(benzene)(1,3-cyclohexadiene)ruthenium adsorbed on amorphous SiO2 with 4.1 Si-CH3 per nm², coverage 0.69 per nm², intact by rev-vdW-DF2//r2SCAN+rVV10 (remark: not checked against measurements; one small patch, and a learned potential made the glass) -> adsorption energy (negative if bound) -0.53 eV
CHF3 adsorbed on fluorinated monoclinic HfO2(-111), with 18.3 F per nm², coverage 0.76 per nm², intact by rev-vdW-DF2//r2SCAN+rVV10 (remark: not checked against measurements; the surface is metastable, as it has a lower form) -> adsorption energy (negative if bound) -0.23 eV
B2H6 on the hydroxylated (111) surface of cubic bixbyite Y2O3, 3.1 bridging OH nm⁻², coverage 0.52 per nm², intact by r2SCAN+rVV10 (remark: not checked against measurements; at best metastable, as a reacted form is lower in r2SCAN+rVV10) -> adsorption energy (negative if bound) -0.54 eV
CH3 on clean Cu(111), coverage 1.14 per nm², intact by vdW-DF2 (remark: the same calculation in r2SCAN+rVV10 missed its lab check) -> adsorption energy (negative if bound) -1.13 eV
1,2,4-triazole adsorbed on bare Cu2O(111), coverage 0.81 per nm², intact by RPBE-D3//r2SCAN+rVV10 -> adsorption energy (negative if bound) -1.84 eV
SiH2(NHtBu)2 adsorbed on hydroxylated anatase TiO2(001), with 4.7 terminal OH per nm², coverage 0.39 per nm², intact by rev-vdW-DF2//r2SCAN+rVV10 (remark: not checked against measurements; the real surface's reconstruction is left out; at best metastable, as a reacted form is lower in r2SCAN+rVV10) -> adsorption energy (negative if bound) -0.80 eV
SiH3 on an a-Al2O3 surface with an OH density of 7.2 nm⁻², coverage 0.90 per nm², intact by HSE06-D3//r2SCAN+rVV10 (remark: not checked against measurements; one small patch, and a learned potential made the glass; the surface is metastable, as it has a lower form) -> adsorption energy (negative if bound) -0.37 eV
CH2CH2CH2CH2CH2 ring adsorbed on Ir(111) by rev-vdW-DF2 (remark: this method missed its lab check) -> adsorption energy (negative if bound) -0.63 eV, formation energy (against CH4(g) and H2(g)) 2.83 eV